Calculated properties

| Formula | Space group | System | Method | Remark | Result |
|---|---|---|---|---|---|
| K2ZrSi3O9 | P6_3/m | niobium substitutional on zirconium | r2SCAN with HSE06 band edges | - | luminescence band width at 300 K for capture of a hole by the defect with charge 0 0.81 eV |
| Nb2O2(SO4)3 | Pna2_1 | tungsten substitutional on niobium, site 4a at 0.06 0.12 0 | r2SCAN with HSE06 band edges | - | luminescence band width at 300 K for capture of a hole by the defect with charge 0 0.80 eV |
| M'-yttrium tantalate | - | tantalum self-interstitial | r2SCAN with HSE06 band edges | - | emission linewidth at 300 K for electron capture by the +5 charge state 0.62 eV |
| BaNbSbO6 | P-31c | tungsten substitutional on niobium | r2SCAN with HSE06 band edges | - | luminescence band width at 300 K for capture of a hole by the defect with charge 0 0.53 eV |
| hexagonal La2O3 | P-3m1 | W on La's site | r2SCAN with HSE06 band edges | further charges may be stable | luminescence band width at 300 K for capture of a hole by the defect with charge +2 0.67 eV |
| ordered Mg0.75Zn0.25O | P-43m | cobalt substitutional on magnesium | r2SCAN with HSE06 band edges | further charges may be stable | luminescence band width at 300 K for capture of a hole by the defect with charge 0 0.59 eV |
| M-type holmium tantalate | - | tungsten substitutional on tantalum | r2SCAN with HSE06 band edges | further charges may be stable | luminescence band width at 300 K for capture of a hole by the defect with charge 0 0.69 eV |
| Lu2WO6 | P2_12_12_1 | tungsten antisite on the lutetium site, site 4a at 0.01 0.1 0.47 | r2SCAN with HSE06 band edges | further charges may be stable | luminescence band width at 300 K for capture of a hole by the defect with charge +2 0.63 eV |
| SrY2Si3O10 | P-1 | V on Y's site, site 2i at 0.34 0.24 0.69 | r2SCAN with HSE06 band edges | - | emission linewidth at 300 K for electron capture by the +1 charge state 0.78 eV |
| Tb3WO6(BO3) | P6_3 | tungsten self-interstitial | r2SCAN with HSE06 band edges | further charges may be stable | emission linewidth at 300 K for electron capture by the +5 charge state 0.73 eV |
| ZrSi2O6 | C2/c | niobium substitutional on zirconium | r2SCAN with HSE06 band edges | - | luminescence band width at 300 K for capture of a hole by the defect with charge 0 0.75 eV |
| Zr3O3N2 | Cm | Nb on Zr's site, site 2a at 0.67 0 0.19 | r2SCAN with HSE06 band edges | - | luminescence band width at 300 K for capture of a hole by the defect with charge 0 0.57 eV |